With hybrid DFT (HSE06), we obtain for monoclinic LaBrClI in Pm a theoretical Eg^dir of 3.920 eV.

Calculations on monoclinic LuSr2SbO6 in C2/m (on the lattice of Sr2LuBiO6) with hybrid DFT (HSE06) yield a theoretical Eg^dir of 4.988 eV.

With hybrid DFT (HSE06), we obtain for monoclinic AuAgBa2O4 in C2/m a theoretical Eg^dir of 2.298 eV.

With PBE0, we obtain for trigonal Ca3SeTe2 in P-3m1 a theoretical Eg^dir of 3.966 eV.

Calculations on LaY3Pd4O10 in Pm with PBE0 yield a theoretical Eg^dir of 3.794 eV.

With DD-r2SCANH, we obtain for GeSiC2 in P-4m2 (at 2 GPa) a theoretical Eg^dir of 2.916 eV.

Calculations on tetragonal HgCu2SiS4 in I-42m (on the lattice of Cu2HgGeS4) with DFT (r2SCAN) yield a theoretical Eg^dir of 0.599 eV.

With B3PW91, we obtain for trigonal ordered Ga0.25Al0.75P0.25As0.75 in P3m1 a theoretical Eg^dir of 2.508 eV.